DFT results

crystal; space group; method; remark; result
Mg3ZrSn4I18; P3; HSE06; -; "theoretical electronic band gap Eg with SOC included 2.05 eV; density 4.30 g/cc; decomposition energy (negative if stable) 7 meV/atom"
Tb7BiO12; Pa-3; HSE06; 4f levels left out; theoretical electronic band gap Eg with SOC included 3.72 eV
Cr22VReO72; Pm; HSE06; -; theoretical electronic band gap Eg with SOC included 1.36 eV
PbMg39O40; C2/m; HSE06; -; theoretical electronic band gap Eg with SOC included 4.08 eV
Ca26CdC27Se9; P3m1; B3LYP; -; "theoretical electronic band gap Eg with SOC included 2.32 eV; density 2.96 g/cc; decomposition energy (negative if stable) 116 meV/atom"
AgTh2V3O12; I41/amd; HSE06; -; theoretical electronic band gap Eg with SOC included 2.84 eV
Li12AuZr4Nb3Te8O48; P1; r2SCANh; -; "theoretical electronic band gap Eg with SOC included 2.38 eV; density 5.45 g/cc; decomposition energy (negative if stable) 38 meV/atom"
Ca16PtS15; Im-3m; HSE06; -; theoretical electronic band gap Eg with SOC included 3.60 eV